formula  symmetry  case  theory  remark  result
CdI2-type ferrous iodide  -  -4.5% equibiaxial strain in (0001)  rev-vdW-DF2  doubtful: the average over energy may be far from the value at the Fermi level itself, and can even change the other way  density of states within about 0.4 eV of the Fermi level 1.074 states/eV per atom
CoMnNi5Pt  Pmmm, no. 47  -  PBEsol  -  density of states within about 0.2 eV of the Fermi level 1.335 states/eV per atom; spin polarisation near the Fermi level -31.66 %; largest spin moment on one atom 3.106 μB